Simulation summary

Q: What does r²SCAN+rVV10 give for Al2GeSe(211) (space group I-42d)?
A: The surface energy γ is 0.92 J m-2.

Task: estimate the r²SCAN+rVV10 result for MoIn16Al15Sb31Te (space group Cm).
Answer: formation energy from the elements -0.17 eV atom⁻¹

Q: What does r²SCAN give for Tl2TaF7 (space group P21/c)?
A: The formation energy from the elements is -2.97 eV atom⁻¹.

Task: estimate the r²SCAN+rVV10 result for Ba2PO4I (space group P2_1/c).
Answer: ρ 4.70 g/cm³, signed distance to the hull of all other phases (positive above) -12 meV atom⁻¹ and cohesive energy 5.61 eV atom⁻¹

Q: What does r²SCAN give for SrPoO3 (space group Pnma)?
A: The net magnetic moment μ is 0.00 μB per atom.

Q: What does HSE give for MnSb10Te7 (space group P-3m1)?
A: The computed energy gap is 0.00 eV.

Task: estimate the r²SCAN result for SrLi3SiO3N (space group P-1).
Answer: bulk modulus K 84 GPa

Q: What does r²SCAN+rVV10 give for the (0001) surface of Rb2WSb6O18(IO3)2 (space group P-3m1)?
A: The ionisation energy I at the semilocal level is 4.97 eV and the χ (semilocal DFT) is 1.98 eV.

Q: What does GGA-PBEsol give for Ni7Si (space group Fm-3m)?
A: The modulus of rigidity (G) is 99 GPa and the elastic modulus is 261 GPa.

Q: What does r²SCAN give for Al4GaTi2Ge(112) (space group C2/m)?
A: The electron work function is 4.23 eV.

Q: What does r²SCAN give for Ni7FeN(001) (space group Pmma)?
A: The electron work function is 4.96 eV.

Task: estimate the r²SCAN result for helium in an interstitial position in InCd2SbO6 (space group R3).
Answer: difference in total cell magnetic moment (with minus without one interstitial He atom) 0.00 μB